DFT results

Ag2O11Ta4 (R-3c), hydrogen interstitial defect; DD-RSH-CAM; transition level (-1/+1) above E_v 4.23 eV; transition level (-1/+1) below E_c 0.87 eV
Ti6Ni7Al16 (Fm-3m), (100) surface, ending in 4 Al over Ti4Ni3; r2SCAN; work function 4.2 eV
AlTaO4 (C2/m), self-trapped hole; r2SCAN; self-trapping energy 0.71 eV; level energy relative to the VBM (E − E_VBM) 2.07 eV; lattice distortion energy 1.36 eV; activation energy for hopping 0.22 eV
L12 TiAl3 (Pm-3m), dilute Au solute; r2SCAN (remark: it replaces Al; with a chemical potential of -0.22 eV for the replaced atom); enthalpy of dissolution of the solute from its elemental form -1.20 eV
BiCrSe3 (P21/m); HSE06; computed single-layer band gap 0.95 eV
Y3IrO6 (R-3), Ir on Y's site; r²SCAN with HSE06 band edges; transition level (-4/-2) above E_v 2.63 eV; transition level (-4/-2) below E_c 1.22 eV
sulvanite Cu3S4V (P-43m), copper interstitial; r²SCAN with HSE06 band edges; zero-phonon line for hole capture in charge state 0 1.40 eV; lattice relaxation energy for hole capture by the 0 charge state 0.03 eV; E_em (radiative h⁺ capture, initial charge 0) 1.36 eV; photoluminescence linewidth at 300 K for recombination of a valence-band hole with the defect in charge state 0 0.10 eV
Hf2Zn (101) surface (I4/mmm), top layer Hf, then Hf; r2SCAN; work function 3.7 eV